Simulation summary

Crystal, Symmetry, Case, Theory, Remark, Result
MgTaPt2, P4/mmm, -, DFT (PBEsol), -, volume per atom 15.7 Å^3/atom
In2BrCl, P4/mmm, 1 + 1 superlattice, HSE06 hybrid DFT, -, hole conductivity effective mass (directional harmonic mean) 0.309 m0; isotropic shear modulus μ (Hill approximation) 5.42 GPa; VRH Young's modulus 14.71 GPa; VRH Poisson's ratio 0.358
Pt2FeV, P4/mmm, -, TPSS, "doubtful: the run may have ended in a false, metastable or unconverged electronic or spin state", net spin moment 0.19 μB per atom
GaCo2Ge, Fm-3m, -, DFT (PBEsol), -, cell parameter a 5.716 Å; mass per unit volume 9.252 g cm⁻³; nearest-neighbor distance averaged over all atoms 2.475 Å; average distance d_avg from Ga to the 8 nearest atoms 2.475 Å